| Formula | Case | Method | Remark | Result |
|---|---|---|---|---|
| wet chemical oxidation of the Si-Si bond in silicon (cluster model SiH<sub>2</sub>F-SiH<sub>3</sub>) by aqueous HO<sub>2</sub>⁻ | 3 further explicit waters, etchant at 1 mol/L, multistep oxidation | r2SCAN-D4/SMD//B3LYP-D4 | this method missed its lab check; no saddle was found, so a constrained structure stands in for it; in ωB97M-V/SMD it lies below a neighboring minimum, so is no barrier from that side | Gibbs energy of the first transition state relative to the separated reactants (Si-O forms, 25 °C) 14.4 kJ/mol |
| Li adatom on free-standing 1H-MoS<sub>2</sub> monolayer with a MoS_3 vacancy cut from the upper face, one Mo removed with three of its S neighbours | - | rev-vdW-DF2 on r2SCAN+rVV10 geometries | not checked against measurements; leaving the opening costs more | barrier to pass through the sheet from where it lands (from above) 0.20 eV; barrier to pass through the sheet from where it lands (from below) 0.25 eV |
| clean (111) surface of copper | C atom (bonded to 3 H and P; one of 3 alike) of intact adsorbed PMe3, coverage 1.14 per nm² | PBEsol ΔSCF on r2SCAN+rVV10 geometries | its lab check passed, but had no case like this; the hole is probably overscreened in this small cell | core-level C 1s binding energy (from the Fermi level, calibrated to one measured line) 284.85 eV |
| subsurface interstitial O under the Al-terminated Al3Ta(110) surface | the most weakly bound atom of an adsorbed layer of 4.3 O atoms/nm² (3 per cell), with the others left on the surface, most stable site 2.15 to 5 Å deep | RPBE on rescaled rev-vdW-DF2 geometries | the same calculation in rev-vdW-DF2 missed its lab check on pure metals | energy relative to O on the surface 2.74 eV |
| amorphous HfO<sub>2</sub> film surface with an areal OH density of 6.7/nm² | reaction O-H* + HfCl4 → O-HfCl3* + HCl at a full inhibitor layer of methanesulfonic acid (bound by MeSO3H + OH* → CH3SO3* + H2O; 4.2 per nm²), less one molecule per cell,, 1.19 nm² cell, gas at 10 Pa | transition-state theory on HSE06-D3(BJ)//r2SCAN+rVV10 | not checked against measurements; one patch of a glass that a learned potential made; the reference layer relaxed to a lower form; with estimated vibrations | log10 of the net rate per site in s⁻¹, ignoring competing reactions (150 °C) 3.5; log10 of the net rate per site in s⁻¹, ignoring competing reactions (250 °C) 3.9; log10 of the net rate per site in s⁻¹, ignoring competing reactions (350 °C) 3.5 |
| 6-atom Ru cluster on bare β-Si<sub>3</sub>N<sub>4</sub>(0001) | lowest flat-lying form | r2SCAN+rVV10 | the surface is metastable, as it has a lower form | shortest Ru-Ru distance within the cluster 2.22 Å; shortest distance to a surface N atom 1.95 Å; net Bader charge on the cluster 1.28 e; net Hirshfeld spin moment on the cluster 5.3 μB; adhesion energy against the free cluster frozen in this shape (positive if bound) 21.29 eV |
| neutral Cu atom interacting with a neutral Kr atom in vacuum | lowest electronic state found, head-on collision, by centre-of-mass energy | scalar-relativistic Hartree-Fock | not checked against measurements | distance of closest approach (at 1000 eV) 0.588 Å; distance of closest approach (at 3000 eV) 0.4089 Å |
| perovskite (CaTiO<sub>3</sub>)_8 containing 1 substitutional Mg at Ca positions | stress-free, space group Pm, pseudocubic axes a ≤ b ≤ c | PBEsol on r2SCAN+rVV10 geometries | this method missed its lab check | optical permittivity along a 6.27; optical permittivity along b 6.19; optical permittivity along c 5.98 |
| single Ga atom on freestanding 1T-HfS<sub>2</sub> monolayer with one S vacancy in the top S layer | where it lands from above, in a periodic sheet of 47 atoms | HSE06+rVV10 on r2SCAN+rVV10 geometries | the spin state depends on the k-mesh | highest filled level relative to the vacuum (on the atom's side) -5.08 eV; lowest empty level relative to the vacuum (on the atom's side) -4.82 eV |
| polar orthorhombic (Pca21) Hf0.5Zr0.5O2 with Ge on 9.38% of the cation sites | stress-free, one quasi-random Zr15Hf14Ge3O64 cell, single domain, axis 1 the long one and 3 along the polarization as counted from fluorite | HSE06 hybrid DFT | not checked against measurements; the polar phase is strongly distorted | piezoelectric constant e33 -2.51 C/m²; piezoelectric constant e31 -3.76 C/m²; piezoelectric constant e32 -1.92 C/m²; piezoelectric constant e15 -0.72 C/m²; piezoelectric constant e24 0.83 C/m² |
| a free-standing (100) film of 6 cation layers cut from brookite (Pbca) TiO2 | indexed on a 9.2 × 5.4 × 5.1 Å cell, with 1 HF taken up on each face per 28 Å² cell | r2SCAN+rVV10 | not checked against measurements; these methods wrongly put other TiO2 phases below rutile | energy relative to the bulk rutile (P42/mnm) phase and free HF at 0 K 85.1 meV per cation; energy of the crystal that it was cut from relative to the bulk rutile (P42/mnm) phase -15.8 meV per cation |
| *BH<sub>2</sub>Cl → *BH<sub>2</sub> + *Cl over Mo(111) | - | rev-vdW-DF2 | - | B-Cl distance in the transition state (breaking bond) 2.17 Å; magnitude of the transition state's imaginary frequency (rigid slab) 159 cm-1; net Bader charge on the adsorbate in the transition state -0.92 e; zero-point correction to the forward barrier -0.02 eV |